Computed values

ωB97M(2) with measured sublimation enthalpies predicts that the deposition of solid Pt from one PtF6(g) and 3/2 Si2H6(g), releasing 3 SiF2(g) and 9/2 H2(g) (remark: the same calculation in ωB97M-V missed its lab check) has a ΔH_298K for the reaction of -14.39 eV.
ωB97M-V with measured sublimation enthalpies predicts that the reaction 1/2 [Cu(Me-amd)]2(g) + 1/2 B2H6(g) → Cu(s) + BH2N(C(CH3)(NCH3))(CH3)(g) + 1/2 H2(g) (Me-amd: N,N'-dimethylacetamidinate) (remark: this method missed its lab check) has a ΔH_298K for the reaction of -1.09 eV.
CCSD(T) with measured sublimation enthalpies and rev-vdW-DF2's formation energy of the solid gives the reaction MoF5(g) + 27/4 SiH2I2(g) → MoSi2(s) + 1/4 SiF4(g) + 4 SiFI3(g) + 1/2 SiHI3(g) + 13/2 H2(g) a ΔH_298K for the reaction of -9.19 eV.
ωB97M-V with measured sublimation enthalpies and rev-vdW-DF2's formation energy of the solid gives the reaction Co(acac)3(g) + Si2H6(g) → CoSi2(s) + 3 CH3CCH(g) + 6 CO(g) + 15/2 H2(g) (acac: acetylacetonate) (remark: this method missed its lab check) a ΔH_298K for the reaction of 9.25 eV.
ωB97M-V with measured sublimation enthalpies gives the reaction Ni(iPr-dad)2(g) + 24 H2O(g) → Ni(s) + 12 CO2(g) + 4 HCN(g) + 38 H2(g) (iPr-dad: 1,4-diisopropyl-1,4-diazabutadiene) (remark: this method missed its lab check) a ΔH_298K for the reaction of 17.59 eV.
ωB97M(2) with measured sublimation enthalpies and rev-vdW-DF2's formation energy of the solid gives the reaction 5 MoO2Br2(g) + 18 SiH3N(CH3)2(g) → Mo5Si3(s) + 18 HN(CH3)2(g) + 5 SiBr2(g) + 10 SiO(g) + 18 H2(g) (remark: the same calculation in ωB97M-V missed its lab check) a ΔH_298K for the reaction of 14.55 eV.
ωB97M(2) with measured sublimation enthalpies gives the reaction Ru(hfac)2(CO)2(g) + BH3(g) → Ru(s) + BH2OC(CF3)(CHC(CF3)(O))(g) + Hhfac(g) + 2 CO(g) (Hhfac: hexafluoroacetylacetone (enol), hfac: hexafluoroacetylacetonate) (remark: the same calculation in ωB97M-V missed its lab check) a ΔH_298K for the reaction of 0.11 eV.
ωB97M-V with measured sublimation enthalpies and rev-vdW-DF2's formation energy of the solid gives the growth of solid Ti5Si3 from vapor-phase reactants (5 TiF4 + 32 SiHCl3 → Ti5Si3 + 9 SiCl4↑ + 20 SiCl3F↑ + 16 H2↑) (remark: this method missed its lab check) a ΔH_298K for the reaction of -7.82 eV.
ωB97M(2) with measured sublimation enthalpies gives the reaction Ir(CH2CHCH2)3(g) → Ir(s) + 3 CH2CCH2(g) + 3/2 H2(g) (remark: the same calculation in ωB97M-V missed its lab check) a ΔH_298K for the reaction of 4.23 eV.
CCSD(T) with measured sublimation enthalpies and rev-vdW-DF2's formation energy of the solid gives the reaction Ti(N(CH3)2)3Cp(g) + 4 SiH3Cl(g) → TiSi2(s) + CpH(g) + 3 CH3NCH2(g) + 2 SiCl2(g) + 7 H2(g) a ΔH_298K for the reaction of 6.25 eV.
CCSD(T) with measured sublimation enthalpies gives RhF6 + 3/4 Si2H6 → Rh + 3/2 SiF4 + 9/4 H2 (solid Rh, all other species gaseous) a ΔH_298K for the reaction of -19.08 eV.